Computed values

## CdZn4SeTe4 in R3m, no. 160, +2.4% biaxial strain in the (10-10) plane
HISS results
theoretical band gap: 1.38 eV

## MoNi in P4/nmm, no. 129, on the lattice of TaNi
MS-B86bl results
theoretical band gap: 0.00 eV

## Al2Si2S5O in Cm, no. 8
LAK results
theoretical band gap: 2.66 eV

## Zr2NiPb in P21/m
N12 results
theoretical band gap: 0.00 eV

## LiIn2AsS2 in I-4m2, no. 119
hybrid DFT (HSE06) results
theoretical band gap: 1.59 eV

## ZnSnBi2 in I-42d, +1.5% uniaxial strain along [001]
hybrid DFT (HSE06) results
theoretical band gap: 0.00 eV

## K2AsOF5 in I4mm, no. 107
DFT-PBEsol results
theoretical band gap: 3.49 eV

## Al4AuCu in I422, on the lattice of Mg4AuCu
hybrid DFT (HSE06) results
theoretical band gap: 0.00 eV

## Y2In2GaN5 in R-3m, -2.25% biaxial strain in the (10-10) plane, other dimensions held
hybrid DFT (HSE06) results
theoretical band gap: 2.68 eV

## ZrAgGa in Amm2, no. 38
DFT-PBEsol results
theoretical band gap: 0.00 eV

## InAlB2N4 in Pm, no. 6, -2.25% uniaxial strain along [001]
DFT-PBEsol results
theoretical band gap: 2.29 eV

## silver gallium diselenide in P-4m2, no. 115
GW (G0W0@HSE06) results
theoretical band gap: 1.26 eV
experiment: AgGaSe2 (I-42d): band gap = 1.8 eV

## Sr2MgAlIn2 in Cm, no. 8, +2.25% uniaxial strain along [010]
HSEsol+SOC results
theoretical band gap: 0.00 eV

## MgCu4S3Te2 in R3m, no. 160
hybrid DFT (HSE06) results
theoretical band gap: 0.00 eV

## Sc3NiCu2 in Cmmm, -1.5% biaxial strain in the (001) plane
DFT-PBEsol results
theoretical band gap: 0.00 eV

## GaAlTeSSe in P1
HISS results
theoretical band gap: 2.05 eV

## TiSi2C3 in Imm2
LAK results
theoretical band gap: 1.54 eV

## MgMnPt2 in Pmmm, no. 47, +1.5% uniaxial strain along [110]
AM05 results
theoretical band gap: 0.00 eV

## In10PN in P2/m, no. 10, on the lattice of Y10PN
DFT-PBEsol results
theoretical band gap: 0.00 eV

## TaW2Mo in Immm, no. 71, at 16 GPa
r2SCAN+D3(BJ)-ATM+SOC results
theoretical band gap: 0.00 eV

## ZrSiC2 in P63mc, no. 186, -2.25% biaxial strain in the (0001) plane
vdW-DF2 results
theoretical band gap: 0.87 eV

## CdHgZn2S4 in Cm, no. 8, -0.75% uniaxial strain along [010]
DFT (r2SCAN) results
theoretical band gap: 1.36 eV

## AsP3 in R3, no. 146
DFT-PBEsol results
theoretical band gap: 0.53 eV

## Pb5Se4Te in R-3m, no. 166, at 6 GPa
hybrid DFT (HSE06) results
theoretical band gap: 0.47 eV